First-principles data

When CsPaO₃ (space group Pm-3m) is calculated with r2SCAN, the formation enthalpy is -3.30 eV per atom.
We ran HSE06 on KHgAs (space group P6₃/mmc) and found that its formation enthalpy is -0.42 eV per atom.